{"formula": "Fe3ScSiTi", "sg": "P63mc, no. 186", "xc": "r2SCAN", "heat of formation [eV/atom]": -0.44}
{"formula": "KMn2O5Sr", "sg": "Pmc21, no. 26", "xc": "r2SCAN", "heat of formation [eV/atom]": -2.23}